Within r2SCAN+rVV10, C4H10N8NiS2 in No. 15 is found to have a C44 of 8.7 GPa, a C55 of 16.4 GPa, a C66 of 10.4 GPa, a C15 of -25.8 GPa, a C25 of 1.3 GPa and a C35 of -2.6 GPa.